Calculated properties

FePtNi2 [I4/mmm], neutral Fe-on-Ni antisite, supercell size: 32 atoms | PBEsol | density of states within about 0.4 eV of the Fermi energy 0.987 states/eV per atom | spin polarization around the Fermi energy -45.32 % | total spin magnetic moment of the cell 38.8 μ_B | highest spin moment of any atom 2.946 μ_B
Pb2MgF6 [Fmmm] | HSE06+BSE | Eb^exc of the direct-exciton ground state 0.797 eV | optical gap (lowest bright exciton) 5.489 eV | RI at 589 nm (incl. excitons) 1.935
Li2PbSnS2Se2 [C2], As dopant on a S site, 1 of 8 replaced | MS0 (remark: doubtful: it includes the strain energy of another functional's geometry) | substitution energy 2.24 eV
Li6AsSb [P-6m2] | PBEsol | elastic Debye temperature θD 388.7 K